Calculated properties

VNbO₄ in Cmmm, +1% biaxial strain in the (001) plane, other dimensions held; DFT-PBEsol; average nearest-neighbor distance 1.992 angstrom; shortest Nb–X distance (X in the first shell) 2.003 angstrom; maximum distance from Nb to its first-shell neighbors 2.005 angstrom
V₂RuFe in P4/mmm, +1.6% biaxial strain in the (100) plane, other dimensions held; DFT-PBEsol; average nearest-neighbor distance 2.526 angstrom; shortest Fe–X distance (X in the first shell) 2.502 angstrom; maximum distance from Fe to its first-shell neighbors 2.502 angstrom
Mn₃ZnN in Pm3̄m, on the lattice of Ni3ZnN; DFT-PBE; average nearest-neighbor distance 2.040 angstrom; avg. NN distance at the Mn site (2 neighbors) 1.884 angstrom
FeCd₁₃ in C2/m, +3% uniaxial strain along [010], other dimensions held; DFT-PBEsol; average nearest-neighbor distance 2.877 angstrom; shortest Cd–X distance (X in the first shell) 2.861 angstrom; maximum distance from Cd to its first-shell neighbors 3.647 angstrom
MgZnO₂ in P4̄m2, +2.4% biaxial strain in the (100) plane, other dimensions held; DFT-PBE; average nearest-neighbor distance 2.021 angstrom; shortest Zn–X distance (X in the first shell) 2.038 angstrom; maximum distance from Zn to its first-shell neighbors 2.047 angstrom
ZrCo₃Si₄ in Pmm2, on the lattice of ZrTi3Si4; DFT-PBE; average nearest-neighbor distance 2.387 angstrom; Co-site bond distance averaged over the first neighbor shell 2.785 angstrom
MnB₂ZrO₆ in R3̄, on the lattice of MgB2ZrO6; DFT-PBE; average nearest-neighbor distance 1.533 angstrom; avg. NN distance at the Mn site (6 neighbors) 2.176 angstrom
In₆AsSb₅ in Cm, on the lattice of Ga6AsSb5; DFT-PBEsol; average nearest-neighbor distance 2.960 angstrom; avg. NN distance at the In site (4 neighbors) 2.996 angstrom